{"formula": "hydroxylated α-cristobalite SiO2(101) surface with a single-silanol density of 4.9 OH/nm²", "case": "etch step (*O)3SiF + HF(g) + H2O(g) → (*O)2SiF2 + *OH + H2O(g) (HF breaking the Si-O back bond, with H2O as the proton's relay), 1.63 nm² cell", "xc": "rev-vdW-DF2//r2SCAN+rVV10", "remark": "not checked against measurements; a better way to the gas may need less", "E_des(product) [eV]": 0.47}
{"formula": "Cl/Si(001)-(2×1)", "case": "reaction Si2H6(g) + Cl* → SiH3* + SiH3Cl(g) (exchange with a surface group; the two bonds swap partners) at a surface Si atom, 2.36 nm² cell", "xc": "rev-vdW-DF2//r2SCAN+rVV10", "remark": "not checked against measurements; includes a rearrangement after desorption", "energy required to desorb the gaseous product [eV]": -0.16}